compound  space group  system  theory  result
GeS  P6<sub>3</sub>mc  (0001) face  r2SCAN meta-GGA  γ<sub>surf</sub> 0.02 J/m²
Sr<sub>2</sub>Ta<sub>5</sub>Fe<sub>4</sub>Co<sub>2</sub>Sb<sub>5</sub>S<sub>2</sub>  I-4m2  -  r2SCAN meta-GGA  ΔH<sub>f</sub> -0.47 eV per atom
Ba<sub>12</sub>Hf<sub>6</sub>Zr<sub>5</sub>TiO<sub>36</sub>  P-3m1  -  r2SCAN meta-GGA  ΔH<sub>f</sub> -3.61 eV per atom
LuHO  P2<sub>1</sub>/c  -  r2SCAN meta-GGA  crystal density 8.29 g/cc; formation energy ΔE<sub>cp</sub> relative to the most competing phases 46 meV/atom; energy of cohesion 5.59 eV per atom
beryllium aluminum sulfide BeAl<sub>4</sub>S<sub>7</sub>  Cc  -  r2SCAN meta-GGA  B<sub>0</sub> 46 GPa
zinc tantalum tungsten nitride ZnTaWN<sub>3</sub>  R3m  -  r²SCAN+rVV10  crystal density 12.44 g/cc; formation energy ΔE<sub>cp</sub> relative to the most competing phases 93 meV/atom; energy of cohesion 6.17 eV per atom
Mg2In4Se3S5  P3m1  -  DD-r²SCANH with spin-orbit coupling  calculated band gap 1.48 eV
YScSiO5  C2/c  -  HSE06 hybrid DFT  calculated band gap 6.59 eV
Y<sub>3</sub>CH  C2/m  -  r2SCAN meta-GGA  crystal density 4.65 g/cc; formation energy ΔE<sub>cp</sub> relative to the most competing phases 116 meV/atom; energy of cohesion 4.84 eV per atom; total density of states (TDOS) at E<sub>F</sub> 0.59 per eV per atom
HoScHg intermetallic  Pnma  (013) face  r2SCAN meta-GGA  work function Φ 3.54 eV
T′-La<sub>2</sub>CuO<sub>4</sub>  I4/mmm  -  r²SCAN+U  ΔH<sub>f</sub> -2.95 eV per atom
neodymium cadmium telluride Nd<sub>2</sub>CdTe<sub>4</sub>  Fd-3m  -  r²SCAN+rVV10  B<sub>0</sub> 44 GPa